Simulation summary

LDA gives MoVS2Se2 (P3m1) (at 1 GPa) a computed band gap of 0.00 eV.
HSE06 predicts that SnPb3Cl4I4 (P1) has a computed band gap of 3.09 eV.